Calculated properties

| compound | space group | method | R at λ = 450 nm [%] | R at λ = 550 nm [%] | R at λ = 633 nm [%] | R at λ = 650 nm [%] |
|---|---|---|---|---|---|---|
| Ge1 Pt2 Sc1 | Cmcm, no. 63 | DFT-r2SCAN | 50 | 49 | 49 | 49 |